Simulation summary

According to r2SCAN-D4/SMD//B3LYP-D4, the cleavage of the Y–O bond by aqueous HF2⁻ in the Y(OH)F(H2O)-OY(OH)2(H2O) cluster model of Y2O3 (3 additional explicit waters, etchant concentration 1 mol L⁻¹, via initial coordination of the entering ligand to the metal, not the lowest route located) (remark: this method missed its lab check; the metal has fewer neighbors than in many solids, so may react far more easily than its film; the metal may hold too few waters; ωB97M-V's barriers on metals are below measured ones; forms with a further bridge, which can be much lower, were left out) has a Gibbs energy barrier at 25 °C (largest rise from the reactants or any minimum reached first) of 36.1 kJ/mol.
According to ωB97M-V/C-PCM//B3LYP-D4, Si–Si bond rupture in aqueous medium with HF2⁻ as the etching species (silicon represented by the cluster Si(SiH3)3–SiH3) (3 extra explicit H2O, [etchant] = 1 M, associative alternative to the lowest pathway found) (remark: this method missed its lab check) has a Gibbs energy barrier at 25 °C (largest rise from the reactants or any minimum reached first) of 138.3 kJ/mol.